{"compound": "bare Mo(110)", "system": "surface Mo atom (bonded to 10 Mo, and to N of the adsorbate; 0.1 Å above the adsorbate-free surface's top heavy atom; one of 3 alike) beside intact adsorbed benzotriazole, coverage 0.89 per nm²", "method": "r2SCAN on r2SCAN+rVV10 geometries", "Mo Bader charge (ground state) [e]": 0.23, "Bader charge on Mo in the core-hole state, including the charge of the hole [e]": -0.21, "spread of initial-state Mo 3d5/2 binding-energy shifts over like sites (maximum minus minimum) [eV]": 0.07}